Computed values

| Compound | Space group | System | measured | Method | Remark | Result |
|---|---|---|---|---|---|---|
| MgTaRh2 | I4/mmm | neutral Mg vacancy, 32-atom cell, from the pure elements | - | r²SCAN | - | formation energy 2.0 eV |
| PbSnSTe | Cm | - | - | LDA | doubtful: it includes the strain energy of another functional's geometry | heat of formation -0.5 eV/atom |
| Mg₃YZn₃ | P6₃/m, No. 176 | (0001) face, 9.1 Å thick film | - | PBEsol | - | vacuum work function 3.7 eV |
| Zr₆C₃O₂ | C2/m, No. 12 | (110) face, 9.4 Å thick film | - | PBEsol | - | DOS within ~0.2 eV of EF 0.568 states/eV per atom |
| W₂TiSi₂C₅ | R3m, No. 160 | neutral titanium antisite on the tungsten site (site 2 of 2), 40-atom supercell, elemental reference states | - | r²SCAN+D3(BJ)-ATM | - | formation energy -1.8 eV |
| V₅InBC | Imm2, No. 44 | - | - | AM05 | doubtful: it includes the strain energy of another functional's geometry | mixing enthalpy with respect to Immm V₅InC₂ and Immm V₅InB₂ -4.379 meV per atom |
| In8Al4P6SbAs5 | Cm | - | - | r²SCAN | - | CBM effective mass 0.08 m0 |
| Ta3Mo | - | (100) film, about 9 Å thick ({110} on the underlying cubic axes), with Cr for the outermost Mo | - | PBEsol | - | DOS within ~0.2 eV of EF 1.079 states/eV per atom |
| SrSeO₃ | P2₁/m, No. 11 | - | SrSeO3 (phase not stated): formation enthalpy = -1051.8 kJ/mol, or -2.1803 eV/atom (298.15 K, reaction calorimetry) | PBEsol | - | heat of formation -2.0 eV/atom |
| NiCu₃ | Pmmn, No. 59 | (001) face, 8.6 Å thick film | - | PBEsol | - | DOS within ~0.2 eV of EF 0.482 states/eV per atom |
| Mg₄Y₅Ag | P4/mmm, No. 123 | yttrium-site hafnium (site 3 of 3), 1 out of 20 | - | optB88-vdW | - | DOS within ~0.4 eV of EF 1.056 states/eV per atom |
| AgSbH4F2 | I4/mmm | - | - | SevenNet-0 (machine-learned potential) | - | bulk modulus B0 21 GPa |
| Er4Co4B3C | Fmmm | - | - | HSE06 | - | calculated bandgap energy 0.0 eV |
| Ni3AgAl4 | Im-3m | - | - | EAM (force field) | - | mixing enthalpy with respect to Pm3̄m NiAl and Pm3̄m AgAl 55.30 meV per atom |
| La2PtPd2 | Immm | (010) surface, 13.3 Å film | - | LDA | - | vacuum work function 3.8 eV |
| Fe₂Pt | Pnma, No. 62 | neutral iron vacancy (site 2 of 2), platinum-rich, 24 atoms/cell | - | PBEsol | - | formation energy 1.6 eV |
| In₄Al₃P₆As | R3m, No. 160 | neutral indium vacancy (site 2 of 4), 42-atom supercell | - | PBEsol | - | calculated energy gap between occupied and unoccupied states 0.000 eV |
| Ni₃Ag₃Sn₂ | Pmm2, No. 25 | neutral nickel vacancy (site 1 of 2), 32-atom supercell | - | PBEsol | - | DOS within ~0.4 eV of EF 0.594 states/eV per atom |
| Na₅HCl₄ | R3̄m, No. 166 | (112̄0) face, 3.9 Å thick film | - | r²SCAN | - | ionisation energy 5.2 eV |
| cubic TiC | - | titanium-site rhenium, 1 out of 16 | - | PBEsol | - | DOS within ~0.4 eV of EF 0.266 states/eV per atom |
| Cs₃KAu₄ | Im3̄m, No. 229 | - | - | PET-OMAD-S+D3(BJ) (machine-learned potential) | - | V/N 31 Å³ per atom |
| HCoOCl | P63mc | (11-20) surface, 4.9 Å film | - | HSE06 | - | ionisation energy 8.2 eV |
| NbPt₂ | I4/mmm, No. 139 | (110) face, 11.9 Å thick film | - | r²SCAN | - | specific surface energy 1.8 J m⁻² |
| antifluorite Li₂O | - | (311) face, 18.0 Å thick film | - | LDA | - | electron affinity χ 1.7 eV |
| ZrAuCu₃Ni | R3m, No. 160 | - | - | PBEsol | - | heat of formation -0.3 eV/atom |
| Ba2CaAg2S4 | C2/m | (010) surface, 8.1 Å film | - | HSE12 | - | electron affinity χ 2.4 eV |
| HfV₆Ga₆ | Immm, No. 71 | - | - | MS-B86bl | - | DOS within ~0.4 eV of EF 0.824 states/eV per atom |
| Nb₂Mo₃ | P4/mmm, No. 123 | (110) face, 4.5 Å thick film | - | r²SCAN | - | vacuum work function 4.4 eV |
| In₄S₂Se₃Te | Pm, No. 6 | 2D sheet, 2L | - | SG4 | doubtful | vacuum work function 5.5 eV |
| Ca2Pt2In3Sn | Cm | Na substituting for Ca (next to 8 In, 3 Pt and 2 Sn), 1 in 8 | - | r²SCAN | - | substitution energy 1.2 eV |
| V₄Mo₅ | I4/mmm, No. 139 | (110) face, 19.4 Å thick film | - | PET-OMat-S (machine-learned potential) | - | specific surface energy 2.7 J m⁻² |
| NbFe₄Pd | F4̄3m, No. 216 | - | - | r²SCAN-L | - | DOS within ~0.4 eV of EF 0.864 states/eV per atom; spin polarisation in the vicinity of the Fermi level -36.05 %; largest single-site spin moment (m_max) 2.273 μB |